Calculated properties

Q: What does hybrid DFT (HSE06) give for an indium substitutional on aluminum in AlGa3Sb4 (space group Pm, monoclinic) (substituted fraction x = 1/4)?
A: The calculated widest band gap in the vicinity of the Fermi level is 0.673 eV and the calculated energy separation between the highest filled and lowest empty states is 0.673 eV.

Task: estimate the r2SCAN-L result for a sodium substitutional on yttrium in thortveitite-type yttrium disilicate (substituted fraction x = 1/6).
Answer: net spin magnetization integrated over the cell 2 μ_B and largest on-site spin moment 0.280 μ_B